{"compound": "bare W(110) surface", "system": "reaction AlMe2(OiPr) → AlMe(OiPr)* + Me* (AlMe2(OiPr) = isopropoxodimethylaluminium) at a full inhibitor layer of (dimethylamino)trimethylsilane (bound by SiMe3(NMe2) → SiC5H14N* + ½ H2; 2.0 per nm²), 1.48 nm² cell, gas at 10 Pa", "method": "transition-state theory on optB88-vdW//r2SCAN+rVV10", "remark": "not checked against measurements; from a constrained structure, not a true saddle; the product can fall back, so it assumes a further step that takes 1 s; the top may be a constrained point on the way into the layer; with estimated vibrations", "log10 of the net rate per site in s⁻¹, ignoring competing reactions (150 °C)": -2.9, "log10 of the net rate per site in s⁻¹, ignoring competing reactions (250 °C)": -4.2, "log10 of the net rate per site in s⁻¹, ignoring competing reactions (350 °C)": -6.0}
{"compound": "a-Si₃N₄ slab terminated by NH₂ (4.3 nm⁻²) and NH (4.3 nm⁻²)", "system": "reaction N-H* + Hf(NEtMe)4 → N-Hf(NEtMe)3* + HNEtMe (Hf(NEtMe)4 = tetrakis(ethylmethylamido)hafnium) at a full inhibitor layer of acetylacetone (enol) (bound by Hacac + NH2* → C5H7O2* + NH3; 3.4 per nm²), less one molecule per cell,, 1.16 nm² cell, gas at 10 Pa", "method": "transition-state theory on HSE06-D3(BJ)//r2SCAN+rVV10", "remark": "not checked against measurements; crowded by its periodic images; from a constrained structure, not a true saddle; its edge-sharing tetrahedra may be unusually reactive; one patch of a glass that a learned potential made; the slab has a lower form; with estimated vibrations", "log10 of the net rate per site in s⁻¹, ignoring competing reactions (150 °C)": -26.8, "log10 of the net rate per site in s⁻¹, ignoring competing reactions (250 °C)": -22.5, "log10 of the net rate per site in s⁻¹, ignoring competing reactions (350 °C)": -19.6}